r2SCAN+rVV10 gives a gain peak (mostly the O-H stretch of weakly hydrogen-bonded OH bonded to Si; the highest in wavenumber of 3 such) in the infrared difference spectrum (after less before, reacting groups only, field normal to the surface, 20 cm-1 line width) of the step O-H* + MoOCl4 → O-MoOCl3* + HCl on α-cristobalite SiO2(101) with 4.9 single silanols per nm² (1.6 nm² cell) (remark: such values missed their lab check in r2SCAN+rVV10; the product may have lower forms) a vibrational frequency in the harmonic approximation of 3789 cm⁻¹.